Calculated properties

* W4Se7Te (space group Pm), -1.6% biaxial strain in the (001) plane: r2SCAN+D3(BJ) distance from Te to its farthest first-shell neighbor 2.698 Å, out-of-plane strain normal to (001) 0.713 %
* Bi2Sb2SeTe5 (space group Cm), +3% [010] uniaxial strain: PBE+D3(BJ) distance from Te to its farthest first-shell neighbor 3.258 Å, average transverse strain -1.022 %
* Pb4SnS2Te3 (space group C2/m), ε_biax = +1% in the (001) plane: GGA-PBEsol distance from Te to its farthest first-shell neighbor 3.282 Å, out-of-plane strain normal to (001) -0.611 %
* Pb4Sn3Te7 (space group C2/m), +1% [100] uniaxial strain: GGA-PBE distance from Te to its farthest first-shell neighbor 3.312 Å, average transverse strain -0.130 %
* Sb4SeTe5 (space group C2/m), -1% uniaxial strain along [100]: DFT-LDA distance from Te to its farthest first-shell neighbor 3.095 Å, average transverse strain 0.282 %
* Hg4SeTe2S (space group Aem2): GGA-PBEsol distance from Te to its farthest first-shell neighbor 2.819 Å
* beta-Ag2Te, ε_biax = -0.75% in the (001) plane: r2SCAN meta-GGA distance from Te to its farthest first-shell neighbor 3.164 Å, out-of-plane strain normal to (001) 0.804 %
* WMo3Te8 (space group Pmm2), -0.5% uniaxial strain along [100]: rev-vdW-DF2 distance from Te to its farthest first-shell neighbor 2.735 Å, average transverse strain 0.096 %
* Mg3ZnTe4 (space group Cmmm), -1.5% [001] uniaxial strain: r2SCAN meta-GGA distance from Te to its farthest first-shell neighbor 3.155 Å, average transverse strain 0.267 %
* BiSbTe3 (space group P21/m), -1% biaxial strain in the (001) plane: PBE+D3(BJ) distance from Te to its farthest first-shell neighbor 3.221 Å
* InGaSeTe (space group Ima2), ε_biax = -0.75% in the (001) plane: GGA-PBE distance from Te to its farthest first-shell neighbor 2.678 Å, out-of-plane strain normal to (001) 0.679 %
* Sb4S3Te3 (space group C2/m), +1% biaxial strain in the (001) plane: r2SCAN+D3(BJ) distance from Te to its farthest first-shell neighbor 3.104 Å, out-of-plane strain normal to (001) -0.606 %
* Pt4S3Se4Te (space group Pm), ε_biax = +2% in the (001) plane: rev-vdW-DF2 distance from Te to its farthest first-shell neighbor 3.330 Å, out-of-plane strain normal to (001) -1.929 %
* CdHg2Te3 (space group C2), +1.5% uniaxial strain along [100]: GGA-PBE distance from Te to its farthest first-shell neighbor 2.964 Å, average transverse strain -0.702 %
* ReSnS2Te2 (space group Imm2), ε_biax = +0.5% in the (100) plane: r2SCAN meta-GGA distance from Te to its farthest first-shell neighbor 3.092 Å, out-of-plane strain normal to (100) -0.168 %
* Mo4STe7 (space group Cm), ε_biax = +2% in the (001) plane: rev-vdW-DF2 distance from Te to its farthest first-shell neighbor 2.756 Å, out-of-plane strain normal to (001) -0.770 %